First-principles data

Calculations on PtLa<sub>5</sub>Ge<sub>2</sub> (space group Pbam) with r2SCAN yield a bulk modulus B of 54 GPa.